DFT results

* (10-12)-oriented Rh2NiTi surface (P6_3/mmc): r2SCAN workfunction 4.57 eV
* Sc2Ba3O5Cl2 (I4/mmm): r2SCAN magnetization M 0.00 Bohr magnetons per atom
* PdFe3 (Pm-3n): r2SCAN magnetization M 2.29 Bohr magnetons per atom
* anatase titania: r²SCAN+rVV10 calculated density 3.91 g/cm³, atomisation energy per atom 6.91 eV atom⁻¹ [measured: density 3.84 g/cm³ (anatase, theoretical density), cohesive energy 6.5625 eV per atom (anatase, 0 K)]
* CsCl-type PdCa: r2SCAN shear modulus μ 23 GPa, E-modulus 61 GPa
* VTi3CaSiN3 (Cmcm): r2SCAN magnetization M 0.00 Bohr magnetons per atom
* (001)-oriented In3Ni8MgN2 surface (P2/m), spin polarisation off: r2SCAN workfunction 4.28 eV
* CuGd3O6 (P-1): r²SCAN+U saturation magnetization 0.00 T, ferromagnetic stabilization energy relative to the lowest competing magnetic order -3 meV per magnetic atom
* (110)-oriented Pd6TaNa surface (P4/mmm): r2SCAN γ_surf 1.54 J/m^2
* BiGeTe3 (R-3): QSGW computed band gap E_g 1.07 eV
* AlSbO3 (R-3): HSE06 computed smallest direct band-gap energy E_g,dir 4.70 eV, computed fundamental gap including spin–orbit effects 3.90 eV
* Y4SiTe4 (I4/m): r2SCAN volume per atom 31.8 Å³ per atom
* (110)-oriented inverse Heusler CoFe2Si surface (F-43m): RPBE RPBE ΔE_ads(*C) 1.53 eV, RPBE ΔE_ads(*O) -0.37 eV, RPBE adsorption energy of C relative to that of O 1.90 eV
* MnO (I-4m2): r²SCAN+U bulk modulus B_0 117 GPa [measured: MnO (Fm-3m): bulk modulus 148 GPa (350 K, adiabatic)]
* RhLa (P6_3/mmc): r²SCAN, with faces that a learned potential relaxed and DFT didn't nanoparticle formation energy ΔE_f at a size of 5 nm, using slab models relaxed only with a machine-learned interatomic potential -0.559 eV atom⁻¹
* La4O10 (C2/m): r2SCAN bulk modulus B_0 61 GPa